tetragonal Pt₅Au₄(4 1 1) surface in I4/mmm, no. 139; r2SCAN; vacuum work function: 5.54 eV
tetragonal CuAlGeS₄ in I4̄, no. 82; r2SCAN; largest principal value of the r2SCAN BTE lattice thermal conductivity tensor at room temperature: 11.18 W m-1 K-1
Ti4TaC4 in C2/m; r2SCAN; magnetic moment: 0.00 μ_B/atom
monoclinic Lu₂MoO₆ in C2/c, no. 15; HSE06; volume per atom: 12.3 Å^3/atom
fingerite (Cu₁₁V₆O₂₆), gap: HSE06, wavelength: 589, thickness: 500; r²SCAN+U; calculated Kane energy at the minimum direct band gap: 0.01 eV
RaGe7N10 in Pc; r2SCAN; shear modulus: 76 GPa; tensile modulus: 192 GPa
rhombohedral NaGe₃SbTe₅ in R3m, no. 160; r²SCAN+rVV10; formation enthalpy: -0.23 eV per atom
monoclinic V₂O₃(OH)₂(1 0 1̄) surface in C2/m, no. 12; r²SCAN+rVV10; surface formation energy: 0.49 J m-2
rhombohedral Li₄CrCl₆F in R3m, no. 160, temperature: 300; Boltzmann equation in r²SCAN+U; r2SCAN+U BTE mode-averaged phonon linewidth normalized by frequency at room temperature: 6.90 %; coherence fraction κ_C/κ_L at room temperature (r2SCAN+U, BTE): 13.25 %
orthorhombic Ba₃Cu₂O₅ in Immm, no. 71; HSE06 (remark: without scattering by spins); κ_lat (a axis, 300 K, HSE06 BTE): 4.33 W m-1 K-1; κ_lat along the b axis at room temperature from the phonon Boltzmann equation in HSE06: 5.32 W m-1 K-1; component of the lattice thermal conductivity tensor along c at room temperature (DFT-HSE06, BTE): 3.74 W m-1 K-1; isotopically pure mean κ_L at room temperature (HSE06, BTE): 4.48 W m-1 K-1; κ_ph at room temperature along the most thermally conductive direction, from the BTE at the HSE06 level: 5.32 W m-1 K-1
hexagonal PmZn₃ in P6₃/mmc, no. 194; r2SCAN; formation enthalpy: -0.34 eV per atom
monoclinic Zr₃Sn₄Sb₂ in C2, no. 5; Meep, on r²SCAN; ER of the wire-grid polarizer (WGP) at 365 nm: 34.2 dB; TM transmittance of the wire-grid polarizer at 365 nm: 66 %